DFT results

HSE06 run on monoclinic (P21/c) Hf0.5Zr0.5O2 with Al on 6.25% of the cation sites, Sc on 6.25% of the cation sites and compensating vacancies on 3.12% of the O sites, stress-free, one quasi-random Hf14Zr14Al2Sc2O62 cell (remark: not checked against measurements) finished: minimum pseudocubic lattice parameter = 5.112 angstrom, intermediate edge length of the pseudocubic cell = 5.151 angstrom, maximum pseudocubic lattice parameter = 5.291 angstrom
HSE06 run on monoclinic (P21/c) ZrO2 with Y on 6.25% of the cation sites, Sc on 6.25% of the cation sites and compensating vacancies on 3.12% of the O sites, stress-free, one quasi-random Zr28Y2Sc2O62 cell (remark: not checked against measurements) finished: minimum pseudocubic lattice parameter = 5.180 angstrom, intermediate edge length of the pseudocubic cell = 5.199 angstrom, maximum pseudocubic lattice parameter = 5.324 angstrom
r2SCAN+rVV10 run on monoclinic (P21/c) ZrO2 with Ba on 3.12% of the cation sites and compensating vacancies on 1.56% of the O sites, clamped to the polar phase's (001) plane at +3% biaxial strain, in its own lowest orientation, one quasi-random Zr31BaO63 cell (remark: not checked against measurements) finished: minimum pseudocubic lattice parameter = 5.125 angstrom, intermediate edge length of the pseudocubic cell = 5.214 angstrom, maximum pseudocubic lattice parameter = 5.450 angstrom
HSE06 run on Hf0.5Zr0.5O2:Si (18.8 cat%) in the monoclinic P21/c phase, relaxed lattice parameters and positions (zero stress), one Hf13Zr13Si6O64 SQS, no configurational averaging (remark: not checked against measurements) finished: minimum pseudocubic lattice parameter = 5.048 angstrom, intermediate edge length of the pseudocubic cell = 5.056 angstrom, maximum pseudocubic lattice parameter = 5.342 angstrom
r2SCAN+rVV10 run on barium-doped HfO2 in the polar Pca2_1 phase, Ba on 3.12% of cation sites with compensating V_O on 1.56% of O sites, Hf31BaO63 SQS supercell, one configuration, matched to the polar phase's (111) plane at 0% biaxial strain, own lowest-energy orientation (remark: not checked against measurements) finished: minimum pseudocubic lattice parameter = 5.020 angstrom, intermediate edge length of the pseudocubic cell = 5.066 angstrom, maximum pseudocubic lattice parameter = 5.253 angstrom
PBEsol run on nonpolar Pbcn HfO2 with cation-site fractions of 12.5% Ta and 3.12% compensating vacancies, relaxed lattice parameters and positions (zero stress), one Hf27Ta4O64 SQS, no configurational averaging (remark: not checked against measurements) finished: minimum pseudocubic lattice parameter = 4.876 angstrom, intermediate edge length of the pseudocubic cell = 5.194 angstrom, maximum pseudocubic lattice parameter = 5.722 angstrom
LDA run on monoclinic (P21/c) HfO2 with Si on 9.38% of the cation sites, stress-free, one quasi-random Hf29Si3O64 cell (remark: not checked against measurements) finished: minimum pseudocubic lattice parameter = 5.010 angstrom, intermediate edge length of the pseudocubic cell = 5.046 angstrom, maximum pseudocubic lattice parameter = 5.265 angstrom
r2SCAN+rVV10 run on Nb,N-codoped monoclinic HfO2 (P21/c) with Nb on 3.12% of cation sites and N on 1.56% of anion sites, relaxed lattice parameters and positions (zero stress), one Hf31NbO63N SQS, no configurational averaging (remark: not checked against measurements) finished: minimum pseudocubic lattice parameter = 5.087 angstrom, intermediate edge length of the pseudocubic cell = 5.178 angstrom, maximum pseudocubic lattice parameter = 5.264 angstrom
LDA run on Hf0.5Zr0.5O2 with the monoclinic P21/c structure and dual cation substitution by Ca (6.25%) and Nb (12.5%), relaxed lattice parameters and positions (zero stress), one Hf13Zr13Nb4Ca2O64 SQS, no configurational averaging (remark: not checked against measurements) finished: minimum pseudocubic lattice parameter = 5.063 angstrom, intermediate edge length of the pseudocubic cell = 5.159 angstrom, maximum pseudocubic lattice parameter = 5.218 angstrom
LDA run on Ce:Hf0.5Zr0.5O2 in the antipolar Pbca phase, 6.25 cation% Ce, Hf15Zr15Ce2O64 SQS supercell, one configuration, matched to the polar phase's (111) plane at 0% biaxial strain, own lowest-energy orientation (remark: not checked against measurements) finished: minimum pseudocubic lattice parameter = 5.011 angstrom, intermediate edge length of the pseudocubic cell = 5.040 angstrom, maximum pseudocubic lattice parameter = 5.208 angstrom
LDA run on Ce:HfO2 in the antipolar Pbca phase, 6.25 cation% Ce, Hf30Ce2O64 SQS supercell, one configuration, matched to the polar phase's (111) plane at +3% biaxial strain, own lowest-energy orientation (remark: not checked against measurements) finished: minimum pseudocubic lattice parameter = 5.060 angstrom, intermediate edge length of the pseudocubic cell = 5.080 angstrom, maximum pseudocubic lattice parameter = 5.252 angstrom
LDA run on vacancy-compensated Ba-doped Hf0.5Zr0.5O2 in the antipolar Pbca structure, 3.12% Ba on cation sites, 1.56% V_O on O sites, relaxed lattice parameters and positions (zero stress), one Zr16Hf15BaO63 SQS, no configurational averaging (remark: not checked against measurements) finished: minimum pseudocubic lattice parameter = 4.970 angstrom, intermediate edge length of the pseudocubic cell = 5.047 angstrom, maximum pseudocubic lattice parameter = 5.215 angstrom